When osmium at the silicon position in 4H-silicon carbide (4H polytype, 0 charge state, Si site with 4 C neighbors at 1.89–1.90 Å) is calculated with r²SCAN (remark: such values missed their lab check; the frozen core may make Si's shifts 10 to 20% too large), the initial-state E$_{B}$(defective) − E$_{B}$(pristine) for Si 2p, averaged over 11 atoms 3.1 Å from the defect center is -0.05 eV.